DFT results

Within PBEsol, a neutral vacant hafnium site (site 2 of 2) in Hf4GeC2S in P-6m2, No. 187 (32-atom simulation cell) is found to have a density of states within about 0.4 eV of the Fermi energy of 0.277 states/eV per atom.

Within r²SCAN, a neutral Ar interstitial in BaOsFeO6 in P312 (27-atom cell) is found to have a density of states within about 0.4 eV of the Fermi energy of 0.326 states/eV per atom, a M_tot per cell of 9.994 μB and a maximum atom-resolved spin moment of 3.946 μB.

Within OFR2, Hf4Ni3Cu in Pm is found to have a density of states within about 0.4 eV of the Fermi energy of 0.698 states/eV per atom.

Within r²SCAN, tungsten on the niobium site (next to 8 Mo and 6 Nb) in Mo5Nb4 in P-3m1, No. 164 (sublattice concentration 1/16) is found to have a density of states within about 0.4 eV of the Fermi energy of 0.528 states/eV per atom.

Lead on the indium site in ordered ZrPdAgIn0.5Al0.5 in P-4m2, No. 115 (sublattice concentration 1/4) was studied in r2SCAN+rVV10, where its density of states within about 0.4 eV of the Fermi energy equals 0.355 states/eV per atom.

Within vdW-DF-C09, arsenic on the germanium site in Ga3PtMg3Ge2 in P-62m, No. 189 (16.7% As substitution) (remark: doubtful) is found to have a density of states within about 0.4 eV of the Fermi energy of 0.199 states/eV per atom.

Ti8C4NO3 in R-3m, No. 166 was studied in PBEsol, where its density of states within about 0.4 eV of the Fermi energy equals 0.374 states/eV per atom.

InAlPt5Pd in Immm, No. 71 was studied in HSE06, where its density of states within about 0.4 eV of the Fermi energy equals 0.543 states/eV per atom, its modulus of rigidity (Hill average) equals 76.35 GPa, its Young's modulus (Voigt–Reuss–Hill average) equals 205.5 GPa, its enthalpy of mixing ΔH_mix from the Fm-3m end members Pd6AlIn and Pt6AlIn equals -0.042 meV atom⁻¹, its Voigt-Reuss-Hill Poisson ratio ν_VRH equals 0.346 and its polycrystalline longitudinal elastic wave velocity v_l equals 4.419 km s⁻¹.

Pd5RuGeSi2 in Amm2, No. 38 was studied in LDA, where its density of states within about 0.4 eV of the Fermi energy equals 0.479 states/eV per atom.

Within HSE06, cadmium on the tantalum site in C15 V2Ta in Fd-3m, No. 227 (sublattice concentration 1/8) is found to have a density of states within about 0.4 eV of the Fermi energy of 0.634 states/eV per atom.

Within MS1, a neutral vacant tantalum site in TaTi3C in C2/m, No. 12 (30-atom simulation cell) is found to have a density of states within about 0.4 eV of the Fermi energy of 0.941 states/eV per atom.

Within PBEsol, SnTiBa2S6 in P4mm, No. 99 is found to have a density of states within about 0.4 eV of the Fermi energy of 0.212 states/eV per atom.

Rhenium on the germanium site in GaMnGe in P4/nmm, No. 129 (sublattice concentration 1/8) was studied in PBEsol, where its density of states within about 0.4 eV of the Fermi energy equals 0.577 states/eV per atom, its spin polarization ratio near the Fermi energy equals -28.60 %, its M_tot per cell equals 10.03 μB and its maximum atom-resolved spin moment equals 1.912 μB.

Within SOGGA, CrV11 in Cmmm, No. 65 is found to have a density of states within about 0.4 eV of the Fermi energy of 1.550 states/eV per atom.

Within r²SCAN, VMg2O4 in Fd-3m, No. 227 is found to have a density of states within about 0.4 eV of the Fermi energy of 0.365 states/eV per atom, a spin polarization ratio near the Fermi energy of 100 % and a maximum atom-resolved spin moment of 1.023 μB.

A neutral vacant hafnium site (site 3 of 4) in Zr4Hf4C7N in Cm, No. 8 (48-atom simulation cell) was studied in r2SCAN+SOC, where its density of states within about 0.4 eV of the Fermi energy equals 0.264 states/eV per atom.